Computed values

[r²SCAN] hexagonal SrZnIn (P-6m2, no. 187): computed E_g = 0.0 eV
[r²SCAN] orthorhombic MnTiO4 (Pmn21, no. 31): volume per atom = 10 Å³/atom